DFT results

Q: What does RPBE ΔSCF on r2SCAN+rVV10 geometries give for a surface Ti atom (bonded to H and 8 Si; level with the adsorbate-free surface's top heavy atom) beside reacted HBr (split into Br (on Ti) and H (on Si and Ti)) on clean C54-TiSi₂(001) (areal coverage of 0.64 per square nanometer) (remark: its lab check passed, but had no case like this; the thin slab distorts; the surface is metastable, as it has a lower form; other products may be lower)?
A: The XPS chemical shift of Ti 2p3/2 from the substrate component is 0.47 eV.

Task: estimate the RPBE ΔSCF on r2SCAN+rVV10 geometries result for a surface Ti atom (bonded to 3 O, and to F of the adsorbate; 0.6 Å above the adsorbate-free surface's top heavy atom) beside adsorbed atomic F on TiN(111) slab capped by a complete O plane in place of the next N plane, with one O–H bond per three capping O atoms (areal coverage of 1.08 per square nanometer) (remark: its lab check passed, but had no case like this; an idealized termination; a bond of the surface opens).
Answer: XPS chemical shift of Ti 2p3/2 from the substrate component 1.17 eV